Simulation summary

gas-phase reaction Mo(MeCp)(CO)2(NO) + SiH(OSiH3)3 → MoH(CO)2(NO) + Si(OSiH3)3(cyclo[C(CH3)CHCHCHCH]), second reactant: a molecular model of a hydride; surface modeled: silica by transition-state theory with Eckart tunneling on ωB97M-V//ωB97X-D3(BJ) (remark: not checked against measurements) → log₁₀ reaction probability per collision (100 °C, high-pressure limit) -39.7, log₁₀ reaction probability per collision (200 °C, high-pressure limit) -32.4, log₁₀ reaction probability per collision (300 °C, high-pressure limit) -28.1, log₁₀ reaction probability per collision (400 °C, high-pressure limit) -25.1
platinum (Fm-3m), densely packed, square-faceted A step on the (111) facet, no reconstruction, monolayer-high, from the (223) vicinal surface with 11.2 Å wide terraces by LDA on rescaled PBEsol geometries (remark: such dipoles came out smaller than the few measured ones) → step dipole moment per repeat unit (positive when it reduces the work function) 0.072 D
atomic O adsorbed on Ru(0001) precovered with 1.9 (MeCp) per nm², 1.59 nm² cell by r2SCAN+rVV10//rev-vdW-DF2 (remark: the same calculation in rev-vdW-DF2 missed its lab check on clean surfaces; the clean surface's cell may differ in width) → adsorption energy penalty vs. the clean surface (positive = weaker binding) 0.05 eV
Co at the coherent Rh(111)/Ru(0001) interface, Rh-site substitution 3.3 Å from the interfacial plane, one impurity atom per 0.75 nm², supercell of 1:1 surface unit cells, 0° in-plane rotation, -0.6% and -0.6% strain applied to Ru by DFT (r2SCAN) (remark: not checked against measurements; an idealized interface, with no sites tried inside the Ru) → dopant or impurity segregation energy, bulk Rh substitutional site as zero (negative if trapped) 0.03 eV
molybdenum disilicide (I4/mmm), interstitial phosphorus (P_i) diffusion, P kicks out Si and occupies its site en route, parallel to [001], the direction of fastest transport, in 1 bar P2, dilute-solution approximation, ignoring compound precipitation by r2SCAN+rVV10 + harmonic transition-state theory on rescaled r2SCAN geometries and vibrations (remark: not checked against measurements) → log10 permeability in atoms/(m·s) at 100 °C -62.3, log10 permeability in atoms/(m·s) at 400 °C -26.4, log10 permeability in atoms/(m·s) at 800 °C -9.6
an antiparallel bilayer of MgCl2 on HfS2 sliding from AbC AcB to AbC BaC stacking, sites lettered from the bottom, anions in capitals, strained to a common lattice by r2SCAN+rVV10 (remark: not checked against measurements) → ΔE_slide out of the AbC AcB stacking configuration 13.95 meV per unit cell, area-normalised sliding barrier from the AbC AcB stacking 1.228 meV/Å², ΔE_slide out of the AbC BaC stacking configuration 7.74 meV per unit cell, peak interlayer shear stress (AbC AcB start) 275 MPa
hydroxylated anatase TiO2(001), with 4.7 terminal OH per nm², reaction O-H* + Zr(NMe2)4 → O-Zr(NMe2)3* + HNMe2 (first ligand exchange), 1.28 nm² cell by rev-vdW-DF2//r2SCAN+rVV10 (remark: not checked against measurements; other bonds change too) → ΔE_rxn from the separated reactants to the separated products -2.47 eV, energy of reaction from isolated reactants to adsorbed products, before any product desorbs -3.38 eV, energy cost of desorbing the gaseous product from the surface 0.91 eV
individual Bi atom on the (110) surface of W by r2SCAN+rVV10 → nearest-neighbour distance to W at the saddle point for the most facile hop 2.77 Å, height above the topmost atom of the clean surface at the saddle point of the lowest-barrier hop 2.38 Å, net atomic charge from Bader analysis at the saddle of the easiest hop -0.12 e, magnitude of the adatom's Hirshfeld spin moment at the transition state of the lowest-barrier hop 0.00 μ_B
alpha-Al2O3 (R-3c), Ge on Al's site next to Ge on Al's site, charge -1, spin 1/2, about C1 symmetry, nucleus: Ge with 6 O at 1.90 to 2.14 Å, part of the defect and with the most spin by PBEsol on HSE06 geometries (remark: this charge is never the stable one) → ⁷³Ge NQCC (eQV_zz/h) 31.1 MHz, net spin within the atom's Voronoi cell 0.372 electrons
the transition state of the gas-phase protolysis RhCl3 + (CH3)3CNH2 → Rh((CH3)3CNH)Cl2 + HCl, singlet path by ωB97X-D3(BJ) → absolute value of the imaginary frequency 159 cm-1, Hirshfeld group charge Q of the atoms originating from the first reactant -0.07 e
wurtzite GaN (P63mc), As on N's site next to F on N's site, net spin 0 μB at charge +2 and 1 μB at charge +1, in a metastable form at charge +2 by HSE06 + one-dimensional multiphonon theory (remark: one charge is never the lowest (negative U); from an extrapolated curve; near or past the s-wave limit, so it only shows fast capture; such values missed their lab check badly, and real capture can be far faster) → electron trapping cross-section at 300 K, direct multiphonon mechanism, trap charge +2 before capture 5.9e-13 cm², electron trapping cross-section at 150 K, direct multiphonon mechanism, trap charge +2 before capture 4.6e-13 cm², electron trapping cross-section at 450 K, direct multiphonon mechanism, trap charge +2 before capture 5.8e-13 cm², electron trapping coefficient at 300 K via direct multiphonon emission, trap charge state +2 prior to capture 1.5e-05 cm³/s, activation energy of the electron capture cross-section near 300 K, charge state +2 0.00 eV
o-hafnium oxide (Pca21), interstitial oxygen complexed with interstitial oxygen, charge +1, spin 1/2, about C1 symmetry, nucleus: O with 1 O at 1.32 Å and 2 Hf at 2.15 to 2.18 Å, part of the defect and with the most spin by r2SCAN on HSE06 geometries (remark: this charge is never the stable one; the electron may be partly the host's own; the sign means little, as η is near 1) → ¹⁷O quadrupolar coupling constant CQ 11.9 MHz
Al8Mo3 (C2/m), vacant aluminum site complexed with an oxygen interstitial defect, V_Al on Wyckoff 4i with nearest neighbor Al at 2.68 Å, β = 101° by LAK + defect scattering theory (remark: not checked against measurements; only the initial slope, as a whole at.% may add far less; may not be converged with the cell's size) → Tr(Δρ0)/(3c) (c → 0) 3640 μΩ cm per at.%
OH adsorbed on a free monolayer of MoSe2, coverage 0.66 per nm², intact by rev-vdW-DF2//r2SCAN+rVV10 (remark: not checked against measurements; at best metastable, as a reacted form is lower in r2SCAN+rVV10) → adsorption energy E_ads (negative = exothermic) -0.87 eV
antipolar o-HfO2 (001) film (Pbca, freestanding, 6 cation layers thick), (hkl) on the 10.0 × 5.2 × 5.0 Å cell, no adsorbates, 1 La replacing Hf plus 1 H interstitial per 52 Å² in-plane cell, dopants in the outermost cation plane by PBEsol on r2SCAN+rVV10 geometries (remark: not checked against measurements) → solution energy with chemical potentials set by H2O, hexagonal La2O3 and monoclinic HfO2 -2.117 eV per La, ΔE_vac(doped) − ΔE_vac(undoped) with ΔE_vac taken as dopant-side face minus far face -1.31 eV
Si–N bond cleavage by aqueous OH⁻ in the silicon nitride cluster model Si(OH)3-NHSiH3, 2 added explicit waters, c(etchant) = 1 mol/L, along the associative path by r2SCAN-D4/SMD//B3LYP-D4 (remark: this method missed its lab check; ωB97M-V's Si-N barriers are far below those from measured etch rates) → largest free energy barrier at 25 °C measured from the reactants or any preceding minimum 51.1 kJ/mol, lg(k/s⁻¹) per bond from Eyring theory at 25 °C and c(etchant) = 1 mol/L 3.8
diamond cubic Si (Fd-3m), Au on Si's site next to interstitial Cr, charge +1, spin 1, about C3v symmetry, nucleus: Si with 4 Si at 2.36 Å, 6.1 Å from the atom with the most spin, mean of 6 alike by DD-PBE0 on HSE06 geometries (remark: may be spin-contaminated; the isotropic part lacks core polarization) → ²⁹Si Fermi contact term 6.47 MHz, b(²⁹Si) (A∥ = a + 2b) 1.47 MHz
amorphous oxide of In and Zn in the atomic ratio 1:5, O atom (bonded to 4 Zn; 3.64 Å from the defect) at interstitial H (charge -1; as H on metal; nearest metals Zn at 1.7 Å, Zn at 1.8 Å, Zn at 2.2 Å, Zn at 2.7 Å and Zn at 2.7 Å) by DFT (r2SCAN) (remark: such values missed their lab check; a learned potential made the glass; usually not the lowest form at this charge; the sign means little, as η is near 1) → ¹⁷O NMR quadrupolar coupling parameter C_Q 2.20 MHz, asymmetry ηQ of the quadrupole coupling tensor 0.95
gaseous SiEt2Cl, name: chlorodiethylsilicon by G0W0@ωB97X-D3(BJ)//ωB97X-D3(BJ) (remark: not checked against measurements) → binding energy of occupied level 1, counted from the highest, with levels of like energy grouped 8.0 eV, binding energy of occupied level 2, counted from the highest, with levels of like energy grouped 10.5 eV, binding energy of occupied level 3, counted from the highest, with levels of like energy grouped 11.8 eV, binding energy of occupied level 4, counted from the highest, with levels of like energy grouped 12.0 eV, binding energy of occupied level 5, counted from the highest, with levels of like energy grouped 12.2 eV, binding energy of occupied level 6, counted from the highest, with levels of like energy grouped 12.9 eV
R3c LiNbO3 with a 180° domain wall on (11-20), 180° Y wall under -3% basal-plane biaxial strain by r2SCAN+rVV10 → δDW (2ξ of tanh profile) 2.5 Å
aqueous [Hf(C6H4NO2)(OH)(H2O)5]²⁺, dodecahedral, singlet, ligand bound by 1 carboxyl O and 1 ring N; ligand, in any protonation state: picolinate by B3LYP-D4/C-PCM with no outer waters → oxygen–hydrogen bond length for the most positive hydrogen 0.972 Å, ZPVE 606.6 kJ/mol, coordination number of hafnium 8
(EtCp)2Ru adsorbed on clean Pd(111), molecular adsorption, coverage 0.95 nm⁻² by r2SCAN+rVV10 (remark: partly dissociated, with a bond stretched by over 18%) → sum of the net atomic Bader charges over the adsorbate 0.22 e, ΔΦ_ads -1.79 eV
amorphous oxide of Ga and Zn in the atomic ratio 2:1, Ga atom (neighbours O at 1.80, 1.86 and 1.92 Å; H at 1.65 Å; nearest metal Zn at 3.06 Å; 1.65 Å from the defect) at an O vacancy holding one H (charge +1; as H on metal; the missing O was bonded to 2 Ga and 1 Zn; nearest metals Zn at 1.9 Å, Ga at 2.0 Å, Ga at 2.5 Å, Ga at 3.1 Å and Ga at 3.2 Å) by DFT (r2SCAN) (remark: such values missed their lab check; a learned potential made the glass) → quadrupole interaction constant C_Q of the ⁷¹Ga nucleus -21.0 MHz, asymmetry ηQ of the quadrupole coupling tensor 0.88
polar orthorhombic (Pca21) ZrO2 with Ge on 3.12% of the cation sites and Sn on 3.12% of the cation sites, stress-free, one quasi-random Zr30GeSnO64 cell, uniform polarization reversal through the tetragonal structure by DFT (r2SCAN) (remark: the same calculation in r2SCAN+rVV10 missed its lab check; real films switch at far lower fields) → forward intrinsic coercive field (maximum-slope estimate from the switching path) 6.9 MV/cm, backward-switching intrinsic Ec, from the steepest gradient of the energy–polarization path 7.5 MV/cm
(2×2)-O_fcc/Ir(111) at θ_O = 0.25, P atom (bonded to 3 Cl, and to Ir of the surface) of intact adsorbed PCl3, adsorbed at an areal density of 0.98/nm² by r2SCAN+rVV10 (remark: at best metastable, as a reacted form is lower) → d_P-Cl 2.04 Å, distance from adsorbate P to the bonded surface Ir atom 2.18 Å, vertical position with respect to the top non-H surface atom prior to adsorption 1.2 Å
Ni3Sn4 (C2/m), Ni3Sn4-type structure, axes b < c < a, β = 105°, in shear on (010) along [001], other stresses relaxed by DFT (PBEsol) (remark: the same calculation in r2SCAN missed its lab check) → theoretical shear strength at the first true-stress peak 8.32 GPa
reactant complex (RC) for the ligand-exchange reaction IrH(CO)4 + Zn(C2H5)2 → Ir(C2H5)(CO)4 + ZnH(C2H5) in the gas phase, singlet spin state by ωB97X-D3(BJ) → Ir–H distance (bond broken in the reaction) 1.62 Å, Mayer bond order for the iridium–hydrogen bond that undergoes cleavage in the reaction 0.76, Zn–C distance (bond broken in the reaction) 1.97 Å, Mayer bond order for the zinc–carbon bond that undergoes cleavage in the reaction 0.99, iridium–carbon distance for the bond that the reaction forms 3.96 Å, MBO of the Ir–C bond that forms in the reaction 0.00
cubic diamond (carbon), substitutional silver atom, charge -2, spin 1/2, about Cs symmetry, nucleus: C with 4 C at 1.52 to 1.55 Å, 5.34 Å from the atom with the most spin, mean of 2 alike by hybrid DFT (HSE06) → A(¹³C) principal value (smallest in magnitude) 18.1 MHz, intermediate-magnitude principal value of the ¹³C hyperfine tensor 18.3 MHz, largest-magnitude principal value of the ¹³C hyperfine tensor 23.2 MHz, core polarisation term of the ¹³C isotropic HFCC -1.25 MHz
Me-amd* + HCOOH* → HMe-amd* + HCOO* on the Co(0001) surface, HMe-amd: N,N'-dimethylacetamidine, Me-amd: N,N'-dimethylacetamidinate by r2SCAN+rVV10//rev-vdW-DF2 (remark: not checked against measurements) → energy change of the surface reaction, each species adsorbed on its own -0.44 eV
PH3 adsorbed on bare tetragonal SrTiO3(001), TiO2-ended, coverage 0.83 per nm², intact by HSE06-D3//r2SCAN+rVV10 (remark: not checked against measurements; the real surface's reconstruction is left out) → adsorption energy E_ads (negative = exothermic) -0.83 eV
a shorted capacitor of polar (Pca21) Hf0.5Zr0.5O2 (001) between Mo(110) electrodes, 8 cation planes thick, ordered alloy, bcc Mo strained to fit the film, abrupt single-domain model, polarization counted from cubic fluorite, with Ru in place of the metal of the electrode's first plane at its top interface, polarized toward the top interface by PBEsol with a finer k-mesh on r2SCAN+rVV10 geometries (remark: the same calculation in HSE06 missed its lab check; an electrode reconstructed) → electron injection barrier at the electrode from which the polarization points away 1.46 eV, conduction-band offset from the electrode Fermi level (P toward the interface) 2.29 eV, hole Schottky barrier height with polarization pointing away from the interface 2.60 eV, hole barrier height for polarization directed toward the interface 1.77 eV
alpha-quartz silica (P3221), copper interstitial defect complexed with carbon at the oxygen position, total magnetization (μB): 1 for q = 0, 0 for q = -1, metastable minimum for q = -1 by DFT (r2SCAN) (remark: such values missed their lab check) → free-to-bound emission linewidth at 0 K (electron capture in charge state 0) 0.59 eV, spectral width of the emission at T = 0 K (h⁺ capture, initial q = -1) 0.60 eV